- Mo2Pt3Ag3 [Amm2]: DFT-r2SCAN density of states within about 0.2 eV of the Fermi level 0.933 states/eV per atom
- Zr3IrGa5 [P-62m]: DFT-HSE06 density of states within about 0.2 eV of the Fermi level 0.285 states/eV per atom
- TaZn2Si [P4/mmm]: r²SCAN+D3(BJ)-ATM density of states within about 0.2 eV of the Fermi level 0.442 states/eV per atom, mean Fermi velocity 6.479 10⁵ m/s, Drude plasma energy (mean over directions) 6.994 eV, Drude plasma energy (in the basal plane) 7.486 eV, Drude plasma energy (along c) 5.889 eV, resistivity times mean free path, ρλ (mean over directions) 8.224 10⁻¹⁶ Ω m²
- Ca2LaC2 [R-3m]: r²SCAN+D3(BJ) density of states within about 0.2 eV of the Fermi level 1.522 states/eV per atom
- InZn [I41/amd]: AM05 density of states within about 0.2 eV of the Fermi level 0.348 states/eV per atom, mean Fermi velocity 15.46 10⁵ m/s
- Ge6SiC [R3m], -1% uniaxial strain along [0001]: DFT-HSE06 density of states within about 0.2 eV of the Fermi level 0.055 states/eV per atom, energy relative to the unstrained cell 1.212 meV/atom, uniaxial stress, positive in tension -1.972 GPa
- ZrCu2Ni2Ga [Imm2], +1% biaxial strain in the (001) plane: DFT-PBEsol density of states within about 0.2 eV of the Fermi level 0.706 states/eV per atom, energy relative to the unstrained cell 1.522 meV/atom, mean in-plane stress, positive in tension 1.877 GPa
- ErAu5 [F-43m]: DFT (LDA) density of states within about 0.2 eV of the Fermi level 3.321 states/eV per atom, spin polarisation near the Fermi level -87.69 %, largest spin moment on one atom 2.392 μB
- Cd4SnSe5 [I4/mmm], -2% uniaxial strain along [110]: DFT-PBEsol density of states within about 0.2 eV of the Fermi level 0.183 states/eV per atom, energy relative to the unstrained cell 2.544 meV/atom, uniaxial stress, positive in tension -1.942 GPa
- MoMn2Si [Fm-3m]: PBEsol+SOC density of states within about 0.2 eV of the Fermi level 0.602 states/eV per atom
- CoAgSn2 [P-3m1]: DFT-r2SCAN density of states within about 0.2 eV of the Fermi level 0.611 states/eV per atom, mean Fermi velocity 5.654 10⁵ m/s, Drude plasma energy (mean over directions) 5.636 eV, Drude plasma energy (in the basal plane) 6.593 eV, Drude plasma energy (along c) 2.888 eV, resistivity times mean free path, ρλ (mean over directions) 10.44 10⁻¹⁶ Ω m²
- HfPtCuZn [F-43m]: GAM density of states within about 0.2 eV of the Fermi level 0.588 states/eV per atom, mean Fermi velocity 4.519 10⁵ m/s
- AgAl7 [C2/m]: DFT-PBEsol density of states within about 0.2 eV of the Fermi level 0.380 states/eV per atom
- PtNi2Si4 [R-3m]: DFT-r2SCAN density of states within about 0.2 eV of the Fermi level 0.256 states/eV per atom
- Ag4SnSb [P4/mmm], +1% biaxial strain in the (110) plane: PBEsol+SOC density of states within about 0.2 eV of the Fermi level 0.335 states/eV per atom
- Zr2NbNi2 [Immm]: DFT-PBEsol density of states within about 0.2 eV of the Fermi level 1.175 states/eV per atom, shear modulus (Hill average) 27.25 GPa, Young's modulus (Hill average) 77.20 GPa, Poisson's ratio (Hill average) 0.416, longitudinal speed of sound in a polycrystal 4.950 km/s, transverse speed of sound in a polycrystal 1.873 km/s